First-principles data

Task: estimate the r2SCAN+rVV10 result for the ligand transfer F* + AlCl(CH3)2 → Cl* + AlF(CH3)2, which hands Cl to a top Al atom (originally bonded to 5 F) on (11-20)-oriented α-AlF3 (1.39 nm² cell) (remark: not checked against measurements).
Answer: relative energy of the most stable bound configuration found, referenced to the separated reactants -2.51 eV and energy of the separated products relative to the most strongly bound state found 2.56 eV

Task: estimate the rev-vdW-DF2//r2SCAN+rVV10 result for the ligand transfer F* + GeCl4 → Cl* + GeFCl3, which hands Cl to a top Zn atom (originally bonded to 5 F) on (110) ZnF2 surface (1.65 nm² cell) (remark: not checked against measurements).
Answer: relative energy of the most stable bound configuration found, referenced to the separated reactants -0.87 eV and energy of the separated products relative to the most strongly bound state found 0.72 eV

Task: estimate the RPBE//r2SCAN+rVV10 result for the ligand transfer F* + SiBr4 → Br* + SiFBr3, which hands Br to a top Sc atom (originally bonded to 5 F) on ScF3(100) at its fivefold site (1.62 nm² cell) (remark: not checked against measurements).
Answer: relative energy of the most stable bound configuration found, referenced to the separated reactants 0.01 eV and energy of the separated products relative to the most strongly bound state found -0.18 eV

Q: What does r2SCAN+rVV10 give for the ligand transfer F* + TiCl4 → Cl* + TiFCl3, which hands Cl to a top Ga atom (originally bonded to 3 F and 2 O) on fluorinated β-Ga2O3(010) with 11.6×10¹⁴ F/cm² (1.37 nm² cell) (remark: not checked against measurements; the surface is metastable, as it has a lower form)?
A: The relative energy of the most stable bound configuration found, referenced to the separated reactants is -2.10 eV and the energy of the separated products relative to the most strongly bound state found is 1.50 eV.

Q: What does RPBE//r2SCAN+rVV10 give for the ligand transfer F* + AlCl(CH3)2 → Cl* + AlF(CH3)2, which hands Cl to a top Zn atom (originally bonded to 4 F and 1 O; already with 1 Cl in place of as many F) on fluorine-passivated wurtzite ZnO(10-10) with 11.9 fluorine atoms per nm² (1.34 nm² cell) (remark: not checked against measurements; the surface is metastable, as it has a lower form)?
A: The relative energy of the most stable bound configuration found, referenced to the separated reactants is -0.96 eV and the energy of the separated products relative to the most strongly bound state found is 0.45 eV.

Task: estimate the ωB97M-V//r2SCAN+rVV10 result for the ligand transfer F* + Zn(CH3)2 → CH3* + ZnF(CH3), which hands CH3 to a top Al atom (originally bonded to 4 F and 2 O) on glassy AlOF (1.39 nm² cell) (remark: not checked against measurements; one site of one small amorphous model; the starting site has a lower form).
Answer: relative energy of the most stable bound configuration found, referenced to the separated reactants -1.00 eV and energy of the separated products relative to the most strongly bound state found 2.14 eV

Task: estimate the rev-vdW-DF2//r2SCAN+rVV10 result for the ligand transfer F* + HI → I* + HF, which hands I to a top La atom (originally bonded to 9 F) on (0001) LaF3 surface (1.33 nm² cell) (remark: not checked against measurements).
Answer: relative energy of the most stable bound configuration found, referenced to the separated reactants -0.62 eV

Q: What does ωB97M-V//r2SCAN+rVV10 give for the ligand transfer F* + SiCl(CH3)3 → Cl* + SiF(CH3)3, which hands Cl to a top Hf atom (originally bonded to 6 F) on (100) HfF4 surface (1.52 nm² cell) (remark: not checked against measurements)?
A: The relative energy of the most stable bound configuration found, referenced to the separated reactants is -1.54 eV and the energy of the separated products relative to the most strongly bound state found is 1.38 eV.

Task: estimate the rev-vdW-DF2//r2SCAN+rVV10 result for the ligand transfer F* + TiCl4 → Cl* + TiFCl3, which hands Cl to a top Ca atom (originally bonded to 7 F) on (111) CaF2 surface (1.52 nm² cell) (remark: not checked against measurements).
Answer: relative energy of the most stable bound configuration found, referenced to the separated reactants -1.26 eV and energy of the separated products relative to the most strongly bound state found 0.95 eV

Task: estimate the ωB97M-V//r2SCAN+rVV10 result for the ligand transfer F* + In(CH3)3 → CH3* + InF(CH3)2, which hands CH3 to a top Hf atom (originally bonded to 5 F and 3 O) on F-covered monoclinic HfO2(-111), 18.3 F atoms/nm² (1.31 nm² cell) (remark: not checked against measurements; the starting site has a lower form; the surface is metastable, as it has a lower form).
Answer: relative energy of the most stable bound configuration found, referenced to the separated reactants -1.50 eV and energy of the separated products relative to the most strongly bound state found 2.54 eV

Task: estimate the HSE06-D3(BJ)//r2SCAN+rVV10 result for the ligand transfer F* + AlCl(CH3)2 → CH3* + AlFCl(CH3), which hands CH3 to a top Ti atom (originally bonded to 4 O and 2 F) on fluorinated anatase TiO2 (101) slab with 10.3 F atoms per square nanometre (1.16 nm² cell) (remark: not checked against measurements).
Answer: relative energy of the most stable bound configuration found, referenced to the separated reactants -1.09 eV and energy of the separated products relative to the most strongly bound state found 0.97 eV

Q: What does RPBE//r2SCAN+rVV10 give for the ligand transfer F* + SiCl(CH3)3 → Cl* + SiF(CH3)3, which hands Cl to a top Mg atom (originally bonded to 5 F) on MgF2(110) (1.58 nm² cell) (remark: not checked against measurements)?
A: The relative energy of the most stable bound configuration found, referenced to the separated reactants is -0.16 eV.